r2SCAN predicts that CsLiZn2Se3 (P2221) has a density of 4.80 g/cm³ and a cohesive energy of 2.91 eV/atom. r2SCAN gives LuPt2Cd (Fm-3m) a density of 15.28 g/cm³, a cohesive energy of 5.11 eV/atom and a states at Fermi level of 0.42 per eV per atom.